Within rev-vdW-DF2//r2SCAN+rVV10, H2 adsorbed on clean Cu(110) (1.08 nm² of surface per supercell) (remark: this method missed its lab check on desorption) is found to have an energy change on adsorption of the intact molecule (negative if bound) of -0.02 eV. AlCl3 adsorbed on clean W(110) (1.13 nm² of surface per supercell) was studied in optB88-vdW//r2SCAN+rVV10 (remark: not checked against measurements), where its energy change on adsorption of the intact molecule (negative if bound) equals -2.40 eV. Within rev-vdW-DF2//r2SCAN+rVV10, (cyclopentadienyl)tris(dimethylamido)hafnium adsorbed on OH-terminated a-WO3 (4.1 OH/nm²) as a model for tungsten native oxide (1.46 nm² of surface per supercell) (remark: not checked against measurements; one patch of a glass that a learned potential made) is found to have an energy change on adsorption of the intact molecule (negative if bound) of -1.46 eV. Bis(2,4-dimethylpentadienyl)ruthenium adsorbed on amorphous SiO2 with 4.1 OH per nm² (1.45 nm² cell) was studied in optB88-vdW//r2SCAN+rVV10 (remark: not checked against measurements; one patch of a glass that a learned potential made; the slab has a lower form), where its energy change on adsorption of the intact molecule (negative if bound) equals -1.51 eV. Within HSE06-D3(BJ)//r2SCAN+rVV10, SiH4 adsorbed on Si(100)-2×1:Cl, with a single Cl on every dimer atom (1.18 nm² of surface per supercell) (remark: not checked against measurements) is found to have an energy change on adsorption of the intact molecule (negative if bound) of -0.16 eV. H2O adsorbed on a full inhibitor layer of pivalic acid (bound by tBuCOOH + NH2* → C5H9O2* + NH3; 3.4 per nm²) on amorphous Si3N4 with 4.3×10¹⁴ cm⁻² NH2 and 4.3×10¹⁴ cm⁻² NH (1.16 nm² of surface per supercell) was studied in optB88-vdW//r2SCAN+rVV10 (remark: r2SCAN+rVV10 missed its lab check on layers' densities and losses; one patch of a glass that a learned potential made; the slab has a lower form), where its energy change on adsorption of the intact molecule (negative if bound) equals -0.41 eV. MoCl5 adsorbed on a full inhibitor layer of (dimethylamino)trimethylsilane (bound by SiMe3(NMe2) + H* → SiC3H9* + C2H7N; 3.0 per nm²) on hydroxylated monoclinic ZrO2(-111), with 4.5 bridging OH per nm² (1.33 nm² cell) was studied in rev-vdW-DF2//r2SCAN+rVV10 (remark: not checked against measurements), where its energy change on adsorption of the intact molecule (negative if bound) equals -0.38 eV. (1-ethyl-1,4-cyclohexadiene)(ethylbenzene)ruthenium adsorbed on a full inhibitor layer of butylphosphonic acid (bound by BuPO3H2 → PC4H10O3* + ½ H2; 5.7 per nm²), less one molecule per cell, on bare Ru(0001) (1.57 nm² cell) was studied in rev-vdW-DF2//r2SCAN+rVV10 (remark: not checked against measurements; the reference layer relaxed to a lower form), where its energy change on adsorption of the intact molecule (negative if bound) equals -0.66 eV.